{"formula": "Ca₂TeCl₂", "sg": "P3̄m1", "xc": "HSE06+D3(BJ)", "theoretical min. direct gap [eV]": 4.163}